crystal & symmetry & case & method & remark & result \\
\hline
m-hafnium dioxide & - & hydrogen interstitial neighboring a lanthanum substitutional on hafnium, total magnetic moment 0 μB for q = 0 and 1 μB for q = -1 & r²SCAN & one charge is never the lowest (negative U); one charge would lose its carrier to a band; from an extrapolated curve; such values missed their lab check & relaxation energy (charge -1, from the geometry of charge 0) 0.64 eV; Huang Rhys factor (charge -1, from the geometry of charge 0) 18 \\
zinc-blende SiGe & F-43m & Co on Si's site, an ordered alloy, net spin 2 μB at charge -1 and 3 μB at charge -2 & DD-r²SCAN & such values missed their lab check & relaxation energy (charge -1, from the geometry of charge -2) 0.08 eV; Huang Rhys factor (charge -1, from the geometry of charge -2) 5.6; effective phonon energy (charge -1, along the -1/-2 configuration coordinate) 14 meV; relaxation energy (charge -2, from the geometry of charge -1) 0.09 eV; Huang Rhys factor (charge -2, from the geometry of charge -1) 6.1; effective phonon energy (charge -2, along the -1/-2 configuration coordinate) 14 meV \\
hexagonal gallium(III) nitride & - & sodium substitutional on gallium, total magnetic moment 2 μB for q = 0 and 1 μB for q = -1 & r²SCAN & such values missed their lab check & relaxation energy (charge 0, from the geometry of charge -1) 0.25 eV; Huang Rhys factor (charge 0, from the geometry of charge -1) 5.0; effective phonon energy (charge 0, along the 0/-1 configuration coordinate) 30 meV; relaxation energy (charge -1, from the geometry of charge 0) 0.25 eV; Huang Rhys factor (charge -1, from the geometry of charge 0) 4.9; effective phonon energy (charge -1, along the 0/-1 configuration coordinate) 34 meV \\
β-silicon nitride & - & selenium substitutional on nitrogen, N site, CN = 3 (Si), d_avg = 1.74 Å, M = 0 μB (q = +1), 1 μB (q = 0), metastable at q = 0 & HSE & one charge is never the lowest (negative U); such values missed their lab check & relaxation energy (charge +1, from the geometry of charge 0) 1.72 eV; Huang Rhys factor (charge +1, from the geometry of charge 0) 29; effective phonon energy (charge +1, along the +1/0 configuration coordinate) 54 meV; effective phonon energy (charge 0, along the +1/0 configuration coordinate) 53 meV; emission width at 0 K (hole capture at charge 0) 0.79 eV \\
InGaZnO4 & P2/m & Sn on Ga's site next to interstitial H, with its cations ordered, net spin 1 μB at charge +1 and 0 μB at charge 0, in a metastable form at charge +1 & DD-r²SCAN & one charge is never the lowest (negative U); the pair isn't bound at some charges; such values missed their lab check & relaxation energy (charge +1, from the geometry of charge 0) 1.25 eV; relaxation energy (charge 0, from the geometry of charge +1) 1.84 eV \\
quartz (silicon dioxide) & P3221, trigonal & iron interstitial, M_tot = 3 μ_B at q = -1, M_tot = 2 μ_B at q = -2, metastable state at q = -2 & DD-r²SCAN & from an extrapolated curve; such values missed their lab check & relaxation energy (charge -2, from the geometry of charge -1) 2.65 eV \\
silicon-I & - & substitutional tin impurity neighboring a substitutional platinum impurity, total magnetic moment 1 μB for q = +1 and 0 μB for q = 0 & HSE & the spin is unsure; such values missed their lab check & relaxation energy (charge +1, from the geometry of charge 0) 0.14 eV; Huang Rhys factor (charge +1, from the geometry of charge 0) 9.6; effective phonon energy (charge +1, along the +1/0 configuration coordinate) 15 meV; relaxation energy (charge 0, from the geometry of charge +1) 0.16 eV; Huang Rhys factor (charge 0, from the geometry of charge +1) 10; effective phonon energy (charge 0, along the +1/0 configuration coordinate) 16 meV \\
monoclinic zirconium oxide & P21/c, monoclinic & missing zirconium atom, M_tot = 0 μ_B at q = -2, M_tot = 1 μ_B at q = -3, metastable state at q = -3 & DD-r²SCAN & one charge is never the lowest (negative U); from an extrapolated curve; such values missed their lab check & relaxation energy (charge -2, from the geometry of charge -3) 3.24 eV; relaxation energy (charge -3, from the geometry of charge -2) 4.31 eV \\
beta-gallia & C2/m, monoclinic & chromium substitutional on gallium, Ga site, CN = 6 (O), d_avg = 2.00 Å, M = 1 μB (q = +2), 2 μB (q = +1), metastable at q = +2 & HISS & may be a broken-symmetry spin state; such values missed their lab check & relaxation energy (charge +2, from the geometry of charge +1) 1.16 eV; Huang Rhys factor (charge +2, from the geometry of charge +1) 32; effective phonon energy (charge +2, along the +2/+1 configuration coordinate) 31 meV; relaxation energy (charge +1, from the geometry of charge +2) 1.57 eV; Huang Rhys factor (charge +1, from the geometry of charge +2) 39; effective phonon energy (charge +1, along the +2/+1 configuration coordinate) 36 meV \\
alpha-Al2O3 & R-3c & interstitial Rh, net spin 0 μB at charge -1 and 1 μB at charge -2 & HISS & the same atoms are lower as another defect; from an extrapolated curve; such values missed their lab check & relaxation energy (charge -2, from the geometry of charge -1) 1.77 eV; Huang Rhys factor (charge -2, from the geometry of charge -1) 54 \\
ordered Hf0.5Zr0.5O2 & Pc, monoclinic & missing zirconium atom, M_tot = 0 μ_B at q = -2, M_tot = 1 μ_B at q = -3, metastable state at q = -2 & DD-r²SCAN & a lower electronic state was found; one charge is never the lowest (negative U); from an extrapolated curve; such values missed their lab check & relaxation energy (charge -3, from the geometry of charge -2) 4.49 eV; Huang Rhys factor (charge -3, from the geometry of charge -2) 150 \\
zircon-type hafnium orthosilicate & - & aluminum substitutional on silicon, total magnetic moment 1 μB for q = 0 and 0 μB for q = -1 & r²SCAN & the same atoms are lower as another defect; from an extrapolated curve; such values missed their lab check & relaxation energy (charge 0, from the geometry of charge -1) 0.38 eV; Huang Rhys factor (charge 0, from the geometry of charge -1) 6.3 \\
4H-SiC & P63mc & vacancy of Si next to a vacancy of Si, on the quasi-cubic site of Si and the quasi-cubic site of Si, net spin 3 μB at charge -1 and 4 μB at charge -2 & HSE & the same atoms are lower as another defect; the spin is unsure; the pair isn't bound at some charges; such values missed their lab check & relaxation energy (charge -1, from the geometry of charge -2) 0.13 eV \\
bixbyite In2O3 & Ia-3 & vacancy of O next to interstitial H, net spin 1 μB at charge +2 and 0 μB at charge +1, in a metastable form at charge +1 & DD-r²SCAN & one charge is never the lowest (negative U); the pair isn't bound at some charges; such values missed their lab check & relaxation energy (charge +2, from the geometry of charge +1) 0.67 eV; Huang Rhys factor (charge +2, from the geometry of charge +1) 28; effective phonon energy (charge +2, along the +2/+1 configuration coordinate) 18 meV; effective phonon energy (charge +1, along the +2/+1 configuration coordinate) 17 meV \\